Simulation summary

compound  space group  case  method  remark  result
PdPt2  C2/m  -  PBEsol  -  density of states within about 0.2 eV of the Fermi level 1.784 states/eV per atom
In2AgAu2Ni3  Amm2  -  r2SCAN  doubtful: the average over energy may be far from the value at the Fermi level itself, and can even change the other way  density of states within about 0.2 eV of the Fermi level 0.538 states/eV per atom
RuTi3  Fm-3m  10 GPa  SCAN  -  density of states within about 0.2 eV of the Fermi level 0.781 states/eV per atom; mean Fermi velocity 4.074 10⁵ m/s; spin polarisation near the Fermi level -12.21 %; largest spin moment on one atom 1.350 μB
PdPt7  Fm-3m  6 GPa  HSE06  -  density of states within about 0.2 eV of the Fermi level 0.965 states/eV per atom